Simulation summary

crystal & space group & method & result \\
\hline
ZrRh₄Zn₂Ga & P4/mmm & r²SCAN & EFG tensor eigenvalue Vzz for Zr 0.95 ×10²¹ V/m²; (Vxx − Vyy)/Vzz at the Zr site 0.00; magnitude of the Zr quadrupole coupling constant 4.04 MHz; highest pure quadrupole resonance frequency of zirconium 1.21 MHz; EFG tensor eigenvalue Vzz for Rh -2.41 ×10²¹ V/m²; (Vxx − Vyy)/Vzz at the Rh site 0.10 \\
BaAuF₆ & C2/m & HSE06 & computed bandgap energy 2.6 eV \\